Computed values

Sr3Pd2Ga3 (Cmcm) was studied in r2SCAN, where its imaginary part of the interband dielectric function at 3 eV equals 6.8 and its imaginary part of the interband dielectric function at 5 eV equals 3.7.

Within r2SCAN, Ni3Be2Si2 (#160) is found to have an imaginary part of the interband dielectric function at 0.5 eV of 51, an imaginary part of the interband dielectric function at 0.75 eV of 25, an imaginary part of the interband dielectric function at 1 eV of 23, an imaginary part of the interband dielectric function at 1.25 eV of 17, an imaginary part of the interband dielectric function at 1.5 eV of 18 and an imaginary part of the interband dielectric function at 2 eV of 11.

Y5PdS4 (#12) was studied in r2SCAN, where its imaginary part of the interband dielectric function at 3 eV equals 3.5 and its imaginary part of the interband dielectric function at 5 eV equals 5.4.

TiNb2Al2 (#127) was studied in r2SCAN, where its imaginary part of the interband dielectric function at 0.5 eV equals 29, its imaginary part of the interband dielectric function at 0.75 eV equals 31, its imaginary part of the interband dielectric function at 1 eV equals 24, its imaginary part of the interband dielectric function at 1.25 eV equals 23, its imaginary part of the interband dielectric function at 1.5 eV equals 20 and its imaginary part of the interband dielectric function at 2 eV equals 17.

Within r2SCAN, Zr5S8 (#12) is found to have an imaginary part of the interband dielectric function at 3 eV of 7.1 and an imaginary part of the interband dielectric function at 5 eV of 6.4.

ScHfNiCu (#216) was studied in r2SCAN, where its imaginary part of the interband dielectric function at 0.5 eV equals 104, its imaginary part of the interband dielectric function at 0.75 eV equals 42, its imaginary part of the interband dielectric function at 1 eV equals 20, its imaginary part of the interband dielectric function at 1.25 eV equals 9.6, its imaginary part of the interband dielectric function at 1.5 eV equals 7.5 and its imaginary part of the interband dielectric function at 2 eV equals 8.4.

Within r2SCAN, Rh12Si5 (#87) is found to have an imaginary part of the interband dielectric function at 0.5 eV of 101, an imaginary part of the interband dielectric function at 0.75 eV of 69, an imaginary part of the interband dielectric function at 1 eV of 51, an imaginary part of the interband dielectric function at 1.25 eV of 40, an imaginary part of the interband dielectric function at 1.5 eV of 35 and an imaginary part of the interband dielectric function at 2 eV of 23.

Within r2SCAN, Ca3AgGa (#63) is found to have an imaginary part of the interband dielectric function at 3 eV of 5.5 and an imaginary part of the interband dielectric function at 5 eV of 4.4.

Mn (manganese) (#229) was studied in r2SCAN, where its imaginary part of the interband dielectric function at 0.5 eV equals 9.4, its imaginary part of the interband dielectric function at 0.75 eV equals 4.7, its imaginary part of the interband dielectric function at 1 eV equals 2.8, its imaginary part of the interband dielectric function at 1.25 eV equals 4.4, its imaginary part of the interband dielectric function at 1.5 eV equals 5.1 and its imaginary part of the interband dielectric function at 2 eV equals 8.1.

Within r2SCAN, Mg3PdPt2 (P4/mmm) is found to have an imaginary part of the interband dielectric function at 3 eV of 9.2 and an imaginary part of the interband dielectric function at 5 eV of 4.6.

RbPdSe (#12) was studied in r2SCAN+rVV10, where its imaginary part of the interband dielectric function at 3 eV equals 1.3 and its imaginary part of the interband dielectric function at 5 eV equals 5.4.

Within r2SCAN+rVV10, BaCu2Sb4 (#70) is found to have an imaginary part of the interband dielectric function at 3 eV of 16 and an imaginary part of the interband dielectric function at 5 eV of 7.6.

Within r2SCAN, Zr2IrPdCu2Al2 (P-4m2) is found to have an imaginary part of the interband dielectric function at 3 eV of 13 and an imaginary part of the interband dielectric function at 5 eV of 14.

Sc4RhAu2Zn (R-3m) was studied in r2SCAN, where its imaginary part of the interband dielectric function at 0.5 eV equals 69, its imaginary part of the interband dielectric function at 0.75 eV equals 35, its imaginary part of the interband dielectric function at 1 eV equals 20, its imaginary part of the interband dielectric function at 1.25 eV equals 12, its imaginary part of the interband dielectric function at 1.5 eV equals 9.7 and its imaginary part of the interband dielectric function at 2 eV equals 8.7.

Within r2SCAN, Y3Au4Ga7 (#12) is found to have an imaginary part of the interband dielectric function at 0.5 eV of 75, an imaginary part of the interband dielectric function at 0.75 eV of 60, an imaginary part of the interband dielectric function at 1 eV of 51, an imaginary part of the interband dielectric function at 1.25 eV of 47, an imaginary part of the interband dielectric function at 1.5 eV of 35 and an imaginary part of the interband dielectric function at 2 eV of 22.

Ni2CoSe4 (#74) was studied in r2SCAN, where its imaginary part of the interband dielectric function at 0.5 eV equals 55, its imaginary part of the interband dielectric function at 0.75 eV equals 38, its imaginary part of the interband dielectric function at 1 eV equals 31, its imaginary part of the interband dielectric function at 1.25 eV equals 27, its imaginary part of the interband dielectric function at 1.5 eV equals 23 and its imaginary part of the interband dielectric function at 2 eV equals 19.

Within r2SCAN, Zr4Zn2S (#12) is found to have an imaginary part of the interband dielectric function at 0.5 eV of 58, an imaginary part of the interband dielectric function at 0.75 eV of 33, an imaginary part of the interband dielectric function at 1 eV of 26, an imaginary part of the interband dielectric function at 1.25 eV of 25, an imaginary part of the interband dielectric function at 1.5 eV of 24 and an imaginary part of the interband dielectric function at 2 eV of 16.

MgPtAl5 (#123) was studied in r2SCAN, where its imaginary part of the interband dielectric function at 0.5 eV equals 43, its imaginary part of the interband dielectric function at 0.75 eV equals 67, its imaginary part of the interband dielectric function at 1 eV equals 57, its imaginary part of the interband dielectric function at 1.25 eV equals 59, its imaginary part of the interband dielectric function at 1.5 eV equals 42 and its imaginary part of the interband dielectric function at 2 eV equals 30.

ZrNbSb (#62) was studied in r2SCAN, where its imaginary part of the interband dielectric function at 3 eV equals 15 and its imaginary part of the interband dielectric function at 5 eV equals 7.8.

Pr2Co2SiC (Immm) was studied in r2SCAN, where its imaginary part of the interband dielectric function at 0.5 eV equals 64, its imaginary part of the interband dielectric function at 0.75 eV equals 45, its imaginary part of the interband dielectric function at 1 eV equals 28, its imaginary part of the interband dielectric function at 1.25 eV equals 26, its imaginary part of the interband dielectric function at 1.5 eV equals 22 and its imaginary part of the interband dielectric function at 2 eV equals 18.

Nb12Sn3Bi (#47) was studied in r2SCAN, where its imaginary part of the interband dielectric function at 3 eV equals 21 and its imaginary part of the interband dielectric function at 5 eV equals 8.9.

Within r2SCAN, La21Mn8C12Bi7 (#225) is found to have an imaginary part of the interband dielectric function at 0.5 eV of 30, an imaginary part of the interband dielectric function at 0.75 eV of 23, an imaginary part of the interband dielectric function at 1 eV of 17, an imaginary part of the interband dielectric function at 1.25 eV of 18, an imaginary part of the interband dielectric function at 1.5 eV of 15 and an imaginary part of the interband dielectric function at 2 eV of 11.

Within r2SCAN, ZrNb2B6 (#191) is found to have an imaginary part of the interband dielectric function at 3 eV of 9.9 and an imaginary part of the interband dielectric function at 5 eV of 9.4.

La4AuAl (#11) was studied in r2SCAN, where its imaginary part of the interband dielectric function at 0.5 eV equals 79, its imaginary part of the interband dielectric function at 0.75 eV equals 54, its imaginary part of the interband dielectric function at 1 eV equals 44, its imaginary part of the interband dielectric function at 1.25 eV equals 38, its imaginary part of the interband dielectric function at 1.5 eV equals 32 and its imaginary part of the interband dielectric function at 2 eV equals 22.

Within r2SCAN, CaIr2Al9 (#191) is found to have an imaginary part of the interband dielectric function at 3 eV of 20 and an imaginary part of the interband dielectric function at 5 eV of 6.4.

Within r2SCAN, Ba2PdAu3Al4 (#115) is found to have an imaginary part of the interband dielectric function at 3 eV of 6.0 and an imaginary part of the interband dielectric function at 5 eV of 5.8.

Ru3Ir5 (#65) was studied in r2SCAN, where its imaginary part of the interband dielectric function at 0.5 eV equals 58, its imaginary part of the interband dielectric function at 0.75 eV equals 51, its imaginary part of the interband dielectric function at 1 eV equals 52, its imaginary part of the interband dielectric function at 1.25 eV equals 45, its imaginary part of the interband dielectric function at 1.5 eV equals 43 and its imaginary part of the interband dielectric function at 2 eV equals 41.

Ba3LaAl8 (#160) was studied in r2SCAN, where its imaginary part of the interband dielectric function at 3 eV equals 13 and its imaginary part of the interband dielectric function at 5 eV equals 5.2.

Within r2SCAN, ScGaGe (#63) is found to have an imaginary part of the interband dielectric function at 3 eV of 16 and an imaginary part of the interband dielectric function at 5 eV of 9.3.

Within r2SCAN, CaMgIn2 (P4/mmm) is found to have an imaginary part of the interband dielectric function at 3 eV of 5.4 and an imaginary part of the interband dielectric function at 5 eV of 4.7.

Within r2SCAN, ThCuPO (#129) is found to have an imaginary part of the interband dielectric function at 0.5 eV of 6.2, an imaginary part of the interband dielectric function at 0.75 eV of 4.5, an imaginary part of the interband dielectric function at 1 eV of 3.5, an imaginary part of the interband dielectric function at 1.25 eV of 2.9, an imaginary part of the interband dielectric function at 1.5 eV of 2.5 and an imaginary part of the interband dielectric function at 2 eV of 10.

Mo2MnGaN (#123) was studied in r2SCAN, where its imaginary part of the interband dielectric function at 3 eV equals 14 and its imaginary part of the interband dielectric function at 5 eV equals 11.